Calculated properties

Formula	Symmetry	Case	measured	Theory	Remark	Effective mass of electrons [m₀]
KLaSn2O6	P4/mmm	-	-	DFT (PBEsol)	-	0.21
Sn3SSe5	P3m1	-	-	r2SCAN meta-GGA	-	0.31
GeTiO4	P312	+1% biaxial strain in the (0001) plane, other dimensions held	-	AM05	-	1.70
GeSi2O6	C2	+1% [001] uniaxial strain	-	DFT (PBE)	-	0.63
magnesium metagermanate	R32	-	-	DFT (PBE)	-	0.29
K2Na2H4SeS3	Cm	sheared by +6.75% between the [100] and [010] axes	-	r2SCAN meta-GGA	-	0.37
α-cristobalite silica	-	-	SiO2 (amorphous): electron mass 0.5 m_e (film, tunnelling effective mass, thermally grown thin oxide, Fowler-Nordheim tunnelling)	PBEsol+D3(BJ)	-	0.54
BiGaSe2Te	Cm	-	-	rev-vdW-DF2	doubtful: the gap is so narrow that the bands may be inverted	0.30